Calculated properties

ALD surface step TiHCl3* + H* → TiCl3* + H2* on the Al-terminated γ-TiAl(110) slab; harmonic transition-state theory on RPBE//rev-vdW-DF2 (remark: may include the slab's own magnetism; the saddle is only one stage's, and another may be higher; DFT didn't follow the whole path); log10 of the reverse reaction rate per site in s⁻¹ at unit coverages and 300 °C 4.4
*SiBr3I → *SiBr3 + *I on t-MoSi2(112) (tetragonal phase, Si-terminated); harmonic transition-state theory on rev-vdW-DF2 (remark: this method missed its lab check on barriers); log10 of the reverse reaction rate per site in s⁻¹ at unit coverages and 300 °C -1.4; log10 of the reactive sticking coefficient at 300 °C 0.0